Formula, Space group, Case, Functional, Remark, Result
ordered Hf0.5Zr0.5N, #164, using the HfMoN2 cell parameters, r2SCAN meta-GGA, doubtful, mean distance to the nearest neighbour 2.208 Å
Ca3 La1 O12 Ta3, #160, using the Sr3LaTa3O12 cell parameters, DFT (PBEsol), -, mean distance to the nearest neighbour 2.042 Å; mean distance from the Ca site to its 12 nearest neighbours 2.811 Å